Computed values

[DFT (PBE)] Sc3AlN4 (space group P4/mmm) (remark: doubtful: it includes the strain energy of another functional's geometry): formation energy per atom = -1.88 eV/atom
[revPBE] Pb4SSe3 (space group Imm2) (remark: doubtful: it includes the strain energy of another functional's geometry): formation energy per atom = -0.43 eV/atom